First-principles data

With r2SCAN meta-GGA, we obtain for intermetallic Ca₂Pd₃Ga₄Sn in P4̄m2, No. 115 a Sn 5s orbital occupancy per atom of 1.2, a barycentre of the filled part of the Sn 5s band referenced to the Fermi energy of -7.92 eV, a Sn 5p orbital occupancy per atom of 2.8 and a barycentre of the filled part of the Sn 5p band referenced to the Fermi energy of -3.68 eV.
With r2SCAN meta-GGA, we obtain for the titanium vanadium sulfide TiV₃S₈ in P6₃mc, No. 186 a magnetic moment at the Ti site of 0.10 Bohr magnetons and a magnetic moment at the V site of 1.10 Bohr magnetons.
With r²SCAN+rVV10, we obtain for TlScCl4 in P2/c an electric field gradient (EFG) Vzz at thallium nuclei of 7.27 ×10²¹ V/m², an asymmetry parameter of the electric field gradient at Tl of 0.19, an electric field gradient (EFG) Vzz at scandium nuclei of 0.65 ×10²¹ V/m², an asymmetry parameter of the electric field gradient at Sc of 0.15, a magnitude of the Sc quadrupole coupling constant of 3.45 MHz and a frequency of the uppermost Sc NQR line of 0.738 MHz.
With r²SCAN+U, we obtain for MnWO3F2 in Cmcm a magnetic moment of 0.00 μB/atom.
Calculations on intermetallic La₂MnPt₃Ga₄ in P4̄m2, No. 115 with r2SCAN meta-GGA yield a Pt 5d orbital occupancy per atom of 8.9, a barycentre of the filled part of the Pt 5d band referenced to the Fermi energy of -3.55 eV, a Ga 4s orbital occupancy per atom of 1.2, a barycentre of the filled part of the Ga 4s band referenced to the Fermi energy of -6.63 eV, a Ga 4p orbital occupancy per atom of 2.2 and a barycentre of the filled part of the Ga 4p band referenced to the Fermi energy of -2.90 eV.
With r2SCAN meta-GGA, we obtain for the copper bromide CuBr in P6₃/mmc, No. 194 a magnitude of the Br quadrupole coupling constant of 195 MHz and a frequency of the uppermost Br NQR line of 97.7 MHz.
Calculations on intermetallic ScPt₃In₂ in Cmmm, No. 65 with r2SCAN meta-GGA yield a perceptual lightness L* of 80, an a* of -1, a b* value of 5 and a C* of 5.
With r2SCAN meta-GGA, we obtain for intermetallic FeAl₁₂ in Im3̄, No. 204 a NN Fe–Al separation of 2.66 angstrom.
With r2SCAN meta-GGA, we obtain for intermetallic Ca₈Ag₂In in Cm, No. 8 a free-carrier plasma frequency of 2.30 eV, a Fermi velocity vF (rms) of 2.82 ×10⁵ m/s, a product of electrical resistivity ρ and carrier mean free path λ of 28.4 ×10⁻¹⁶ Ω m², a lowest Drude plasma frequency of 1.97 eV, a maximum plasma frequency of 2.53 eV and a resistivity–mean free path product along the best axis of 24.3 ×10⁻¹⁶ Ω m².
Calculations on Na2CaCoO4 in I-4 with r²SCAN+U yield a formation energy from the elements of -1.81 eV per atom.
Calculations on Ba₂N₂Te in C2/m, No. 12 with r²SCAN+rVV10 yield a Te 5p orbital occupancy per atom of 5.3 and a centroid of the occupied Te 5p PDOS (E_VBM = 0) of -1.88 eV.
With r2SCAN meta-GGA, we obtain for intermetallic NbRhPdPt in I4̄m2, No. 119 a Nb-4d N(EF) per eV per Nb atom of 0.73, a Rh-4d N(EF) per eV per Rh atom of 0.66, a Pd-4d N(EF) per eV per Pd atom of 0.45 and a Pt-5d N(EF) per eV per Pt atom of 0.37.